amorphous SiO2 with 4.1 OH per nm², MoO2Cl2 adsorbed on a full inhibitor layer of acetic acid (bound by AcOH + OH* → C2H3O2* + H2O; 3.4 per nm²), less one molecule per cell,, 1.45 nm² cell, gas at 10 Pa; transition-state theory on rev-vdW-DF2//r²SCAN+rVV10 (remark: not checked against measurements; one patch of a glass that a learned potential made; the slab has a lower form; with estimated vibrations); log10 of the equilibrium fractional coverage by the intact molecule, ignoring reactions (400 °C) -8.8